Simulation summary

At the revTPSS level, Fe3Al2 in I41/amd, No. 141 shows an atomic volume of 11.8 Å³/atom.
At the r2SCAN+rVV10 level, Sc2TiSnO6 in R-3, No. 148 shows a net spin moment of 0.00 μ_B/atom.
At the r2SCAN+U level, Ba2BiCoO5 in I4/mmm shows an atomic volume of 15.8 Å³/atom.
According to r2SCAN+U, Ga3TiO6 in C2/m, No. 12 has an atomic volume of 12.5 Å³/atom.
According to r2SCAN+rVV10, Bi2Sb2S3 in R-3m, No. 166 has a net spin moment of 0.00 μ_B/atom.
At the r2SCAN+rVV10 level, Cu3GaTe4 in I-42m, No. 121 shows a density of 6.24 g cm⁻³, an energy above the lowest-energy combination of other phases of 5 meV atom⁻¹, a cohesive energy per atom of 3.37 eV atom⁻¹ and an electronic density of states at the Fermi level N(E_F) of 0.61 per eV per atom.
At the r2SCAN+rVV10 level, orpiment (As2S3) in P21/c shows a ΔH_f of -0.17 eV atom⁻¹. In experiments on it, the formation enthalpy is -96.2 kJ/mol (orpiment, 298.15 K).
According to r2SCAN+rVV10, Rh2Pd3Bi4 in I4/mmm, No. 139 has an atomic volume of 20.6 Å³/atom.
According to r2SCANh, Sr3YTiO6 in R-3c, No. 167 has a net spin moment of 0.00 μ_B/atom.
At the r2SCAN+rVV10 level, TiO2(CO2) in C2 shows an atomic volume of 12.9 Å³/atom.
At the DFT-r2SCAN level, ZrNbO4 in C2/m, No. 12 shows a density of 5.77 g cm⁻³ and a cohesive energy per atom of 7.07 eV atom⁻¹.
At the DFT-r2SCAN level, BeMnF6 in Cc, No. 9 shows an energy above the lowest-energy combination of other phases of 9 meV atom⁻¹.
At the r2SCAN+rVV10 level, the (0 0 1) facet of barium zirconium selenide (BaZrSe3) in Pnma, No. 62 shows a surface energy σ of 0.63 J m⁻².
At the r2SCAN+U level, LiCuO2 in I41/a, No. 88 shows a net spin moment of 0.00 μ_B/atom.
According to r2SCAN+rVV10, the (01-15) facet of Rb3TlAt4 in R-3m, No. 166 has a surface energy σ of 0.18 J m⁻².
According to r2SCAN+U, LuCuO3 in P21212, No. 18 has an atomic volume of 11.8 Å³/atom.